DFT results

r²SCAN gives antifluorite Mg2Ge an isotropic shear modulus μ (Hill approximation) of 50.13 GPa, a Young's modulus E in the Hill approximation of 116.2 GPa, an elastic stiffness coefficient c11 of 125.7 GPa, an elastic stiffness coefficient c12 of 22.32 GPa, an elastic stiffness coefficient c44 of 49.13 GPa and a ν_VRH of 0.159. When it is measured, the shear modulus is 46.8 GPa (Voigt average from measured stiffnesses), the C11 is 117.9 GPa, the C12 is 23 GPa (single crystal, 298 K, adiabatic) and the C44 is 46.5 GPa.
AM05 gives scheelite-type PbMoO4 (under 9 GPa pressure) a calculated smallest valence-to-conduction band gap at the same k-point of 2.253 eV.